Sc₄Pd₂Zn₅ [P2/m]; r²SCAN; spectral width of the hyperbolic regime 0.00 eV; interband ε_2 averaged over 800–2500 nm 47